* 3C-SiC (F4̄3m), Co interstitial, charge -1, defect conc. 1E20 cm-3, w/o free-carrier scattering: r2SCAN + T-matrix and Boltzmann transport (remark: this method missed its lab check on dopants that give free carriers; the defect's scattering is probably a little low; may not be converged in the phonon mesh) κL (300 K, boundary MFP 20 nm) 30.6 W/(m K), κL (300 K, boundary MFP 100 nm) 67.3 W/(m K), κL (300 K, boundary MFP 1000 nm) 111 W/(m K)
* monoclinic Ga₂O₃, complex of the Li interstitial and a Zn-for-Ga substitution, charge +1, spin 1/2, on the Ga site with 4 O at a mean 1.84 Å, about C1 symmetry, nucleus: Ga with 4 O at 1.82 to 1.89 Å, 3.24 Å from the atom with the most spin: HSE06 hybrid DFT (remark: the isotropic part lacks core polarization) principal value of A(⁶⁹Ga) closest to zero -34.3 MHz, ⁶⁹Ga principal hyperfine coupling constant (second largest in magnitude) -35.3 MHz, ⁶⁹Ga principal hyperfine coupling constant (largest in magnitude) -36.3 MHz